Computed values

At the r2SCAN+rVV10 level, a parallel bilayer of GaSe-type AlS on H-MoTe2 in AbA CaaC stacking (sites lettered from the bottom, anions in capitals, strained to a common lattice) (remark: not checked against measurements) shows an E_v(K) vs. top-surface vacuum level of -5.013 eV, a contribution of layer 1 from the bottom to the valence band maximum of 100 %, a contribution of layer 2 from the bottom to the valence band maximum of 0.00 %, a conduction band minimum at K relative to the top vacuum level of -4.037 eV, a layer-projected weight of the conduction band minimum (CBM) on layer 1 from the bottom of 7 % and a layer-projected weight of the conduction band minimum (CBM) on layer 2 from the bottom of 93 %. According to r2SCAN+rVV10//rev-vdW-DF2, the elementary step Sc(C₂H₅)Br₂* + H* → ScBr₂* + C₂H₆* on Al/Sc-terminated Al₃Sc(111) (remark: the same calculation in rev-vdW-DF2 missed its lab check; the saddle is only one stage's, and another may be higher; DFT didn't follow the whole path) has a barrier height from the separately adsorbed reactants of 0.77 eV. According to r2SCAN+rVV10, the reaction Cl* + H* → HCl(g) (recombinative desorption) at two bonded surface atoms (Si-Cl and Ge-H) on hydrogen-passivated silicon (110) surface outside the reaction site (surface supercell of 1.25 nm²) has a zero-point correction to the activation barrier of -0.07 eV and a ΔZPE of reaction (to separated products) of -0.08 eV. At the r2SCAN+rVV10 in VASP level, NO adsorbed on amorphous SiO2 with 4.1 Si-CH3 per nm² (coverage 0.69 per nm², intact) (remark: not checked against measurements; one small patch, and a learned potential made the glass; at best metastable, as a reacted form is lower in r2SCAN+rVV10) shows an adsorption energy E_ads (negative = exothermic) of -0.25 eV. At the ωB97M-V/SMD//B3LYP-D4 with no outer waters level, the neutral complex [Co(NO₃)₂(H₂O)₃] in water (distorted pentagonal bipyramidal, quartet, ligand bound by 4 O; ligand, in any protonation state: nitrate) shows an orbital energy of the HOMO of -10.333 eV, a LUMO energy (may be a diffuse state) of 0.577 eV, an implicit-solvent free energy of solvation of -171.1 kJ/mol and a total dipole moment of 14.01 D. According to LDA, polar orthorhombic (Pca21) HfO2 with Zr on 75% of the cation sites, with the dopants filling adjacent cation planes in turn, normal to the polar phase's a axis (stress-free, Zr24Hf8O64 cell, uniform polarization reversal with the polar and spacer layers swapping roles) (remark: not checked against measurements) has a reaction energy of polarization switching, E_final − E_initial, without dopant rearrangement of 0.1 meV per formula unit and a half the switched polarization along c of 56.6 μC cm⁻². At the TASK on r2SCAN+rVV10 geometries level, hexagonal MoTe₂ (2H, P63/mmc) with 12.5% Ta occupancy of the Mo site (1.6×10²¹ Ta atoms/cm³) (bulk layered structure, periodically repeated neutral impurities, r2SCAN+rVV10 lattice of the pure host, spin-orbit coupling not included) (remark: not checked against measurements) shows an energy of the conduction valley at K relative to the band edge (undoped host) of 0.027 eV, a change on doping in the energy of the conduction valley at K relative to the band edge of 0.043 eV, a depth of the valence valley at K below the valence band edge (undoped host) of 0.038 eV and a change on doping in the depth of the valence valley at K below the valence band edge of -0.059 eV. At the ωB97M-V/SMD//B3LYP-D4 level, Ge(OH)₃–OGeH₃ + H2O (aqueous Ge–O cleavage, GeO₂ cluster model) (associative pathway in pure water, 3 extra explicit H2O) (remark: this method missed its lab check; in ωB97M-V/SMD it lies below a neighboring minimum, so is no barrier from that side) shows a free energy of the Ge–O bond-forming transition state TS1 relative to the isolated reactants at 25 °C of 32.8 kJ/mol, a free energy of the second transition state (2 hydrogen transfers) with respect to the isolated reactants at 25 °C of 65.3 kJ/mol and a Gibbs free energy of TS3 (H transfer) relative to the separated reactants at 25 °C of 60.0 kJ/mol.